orthorhombic Al₄CuTi (Amm2) by SevenNet-l3i5 (machine-learned potential) → heat of formation -0.28 eV/atom
monoclinic As₂CaO₈Pt (C2/m), under biaxial strain of -1% in the (001) plane by r²SCAN+SOC → atomic volume 12.9 A^3/atom
monoclinic ordered LaSn₀.₂₅Ge₀.₇₅ (Cm), under biaxial strain of -3% in the (010) plane by DFT-HSE06 → calculated band gap 0.00 eV
monoclinic Cl₅FKNa₂Pd (Cm) by DFT-PBEsol → heat of formation -1.43 eV/atom
cubic ordered Sr₀.₅Ca₀.₅Ag (Fm3̄m) by DFT-r2SCAN → atomic volume 27.5 A^3/atom
hexagonal Ga₂In₆Mn (P6̄2m) by MACE-MPA-0 (machine-learned potential) (remark: doubtful: it relaxed to a cell whose proportions differ from the given one's by over 8%) → bulk elastic modulus 37 GPa
orthorhombic ordered Hf₀.₇₅Ti₀.₂₅O₂ (Immm), at the lattice parameters of Hf₃SiO₈ by r²SCAN+rVV10 → calculated Eg (direct) 3.237 eV
rhombohedral C₃Nb₂TaTi (R3m) by DFT-PBEsol → density of electronic states g(E) within roughly 0.2 eV on either side of the Fermi level 0.494 states/eV per atom
trigonal I₃KRb₂ (P3̄m1) by DFT-PBEsol → heat of formation -1.63 eV/atom
Zr3WN4 (Pmm2) by PET-OMat-S (machine-learned potential) → lowest optical-branch frequency at the BZ center (negative for an imaginary mode) 125.6 1/cm
tetragonal AuCa₂NZn (P4/mmm) by DFT-HSE06 → c33 124.0 GPa, c44 34.19 GPa, polycrystalline Poisson's ratio ν (Hill average) 0.270, polycrystalline longitudinal sound velocity 4.279 km/s, transverse wave speed cT in a polycrystalline solid 2.401 km/s, Debye temperature from elastic constants 296.7 K
Sn2Ge2SSe3 (Pm), +3% biaxial strain in the (001) plane by rev-vdW-DF2 → atomic volume 27.0 A^3/atom
trigonal AgCl₆SnTl (P312) by DFT-r2SCAN → electron effective mass 1.16 m_0
monoclinic S₂Se₄Sn₂Zr (C2/m) by rev-vdW-DF2 → GH 16.68 GPa, modulus of elasticity (Hill average) 42.55 GPa, polycrystalline Poisson's ratio ν (Hill average) 0.276
Ga5As4P (Imm2) by SCAN+rVV10 → atomic volume 22.0 A^3/atom
SrCd2GeSi (Fmm2) by PET-OMAD-S (machine-learned potential) → atomic volume 22.4 A^3/atom
tetragonal Ir₂TaZr₅ (P4̄m2) by SevenNet-l3i5 (machine-learned potential) → GH 23.30 GPa, modulus of elasticity (Hill average) 66.22 GPa, c11 160.5 GPa, c12 117.2 GPa, c13 130.7 GPa, c33 195.4 GPa
hexagonal N₃Ta₂W (P6̄2c) by DFT-PBEsol → atomic volume 11.0 A^3/atom
cubic GeRhTa (F4̄3m) by DFT-PBEsol → electron effective mass 0.25 m_0
Rb2CuAgZn2Se4 (C2/m) by HISS (remark: doubtful: the cell and its end members may not have kept one structure) → mixing energy relative to RbAgZnSe₂ and RbCuZnSe₂ in the Cmme structure -0.223 meV per atom
orthorhombic Ru₂Y₂Zn (Immm), shear strain of +3.6% between the [010] and [100] directions by DFT-HSE06 → density of electronic states g(E) within roughly 0.2 eV on either side of the Fermi level 0.454 states/eV per atom, E_strained − E_unstrained 3.514 meV per atom, σ_shear 1.564 GPa
trigonal ordered NbS₀.₇₅Se₁.₂₅ (P3m1), +1.2% uniaxial deformation along [11̄00] by rVV10 (remark: without LO-TO splitting) → highest Γ-point phonon frequency 343 1/cm
orthorhombic aluminum selenide (Imm2) by PBEsol on HSE06 bands with spin–orbit coupling → isotropic average of the electron mobility at T = 300 K 157.2 cm²/Vs, directionally averaged hole mobility at 300 K 19.20 cm²/Vs
triclinic CdP₃Pb₂SbZn (P1), 8 GPa by DFT (LDA) → atomic volume 23.4 A^3/atom